Calculated properties

monoclinic Nb-Ni-Pt compound Nb8Ni3Pt (space group C2/m) was studied in HSE06, where its volume equals 15.6 Å^3/atom.
Within HSE06, orthorhombic BaSr2CaS4 (barium strontium calcium sulfide) (space group Cmmm) (-3% biaxial strain in the (001) plane) is found to have a maximum first-shell Ba–neighbour separation r_max of 3.110 Å and a (001) out-of-plane strain of 2.168 %.
Within optPBE-vdW, tetragonal Ni-Pd-Zn compound Ni5Pd2Zn (space group I4/mmm) is found to have a DOS within ~0.2 eV of EF of 1.274 states/eV per atom, a spin polarisation in the vicinity of the Fermi level of -57.34 % and a maximum local spin moment of 0.488 μB.
Within r²SCAN+D3(BJ), Na2I3BrF2 (space group I4mm) is found to have a hole effective mass (harmonic mean over directions) of 0.994 mₑ.
Zr4Ir4Si3Ge (space group Pm) (-3% uniaxial strain along [100]) was studied in r2SCAN, where its DOS within ~0.4 eV of EF equals 0.517 states/eV per atom, its strain energy per atom equals 12.52 meV per atom and its uniaxial stress (tension positive) equals -8.201 GPa.
Within PET-MAD-S 1.6 (machine-learned potential), monoclinic Ge2Pb7C3 (space group Cm) is found to have a shear modulus (VRH average) of 11.10 GPa, a Young's modulus (Voigt–Reuss–Hill average) of 30.25 GPa, a Hill-averaged Poisson ratio of 0.362, a vL (polycrystal) of 2.382 km/s, an aggregate shear-wave velocity VS of 1.106 km/s and a θD^el of 127.0 K.
tetragonal ordered Sn0.5Ge0.5O (space group P4/nmm) was studied in HSE06, where its calculated E_gap equals 0.58 eV.
trigonal La2CI2 (space group P-3m1) (on the lattice of Y2CI2) was studied in LDA, where its DOS within ~0.2 eV of EF equals 0.408 states/eV per atom.